Calculated properties

Task: estimate the harmonic transition-state theory on rev-vdW-DF2 result for the reaction CH3NH2* → CH3NH* + H* on Mo(110) (remark: this method missed its lab check on barriers).
Answer: log10 of the rate constant of the forward reaction in s⁻¹ at 200 °C 6.4, log10 of the rate constant of the forward reaction in s⁻¹ at 300 °C 7.5, log10 of the rate constant of the forward reaction in s⁻¹ at 400 °C 8.3, log10(k_rev/s⁻¹) at 300 °C, per site at unit coverages -0.3 and common logarithm of the reaction probability per molecule striking the surface from the gas at 300 °C 0.0

Q: What does harmonic transition-state theory on optB88-vdW//rev-vdW-DF2 give for the reaction CH2C(O)CHC(CH2)O* + O* → CH2C(O)CHC(CH)O* + OH* on Rh(111) (remark: the same calculation in rev-vdW-DF2 missed its lab check on barriers)?
A: The log10 of the forward rate constant in s⁻¹ at 200 °C, per site at unit coverages is -3.9, the log10 of the forward rate constant in s⁻¹ at 300 °C, per site at unit coverages is -1.0, the log10 of the forward rate constant in s⁻¹ at 400 °C, per site at unit coverages is 1.2 and the log10(k_rev/s⁻¹) at 300 °C, per site at unit coverages is 5.1.

Q: What does harmonic transition-state theory on rev-vdW-DF2 give for the reaction hfac* + HI* → Hhfac* + I* on Ru(0001) (Hhfac: hexafluoroacetylacetone (enol), hfac: hexafluoroacetylacetonate) (remark: this method missed its lab check on barriers; a lower minimum lies just before the saddle)?
A: The log10 of the forward rate constant in s⁻¹ at 200 °C, per site at unit coverages is 13.0, the log10 of the forward rate constant in s⁻¹ at 300 °C, per site at unit coverages is 13.1 and the log10 of the forward rate constant in s⁻¹ at 400 °C, per site at unit coverages is 13.1.

Q: What does harmonic transition-state theory on rev-vdW-DF2 give for bond scission in Mo(HF)(NH)F* to give Mo(NH)F* and HF* on a β-Mo2N(001) slab terminated by Mo and N atoms (remark: this method missed its lab check on barriers)?
A: The log10 of the rate constant of the forward reaction in s⁻¹ at 200 °C is 10.8, the log10 of the rate constant of the forward reaction in s⁻¹ at 300 °C is 11.3, the log10 of the rate constant of the forward reaction in s⁻¹ at 400 °C is 11.6 and the log10(k_rev/s⁻¹) at 300 °C, per site at unit coverages is 10.2.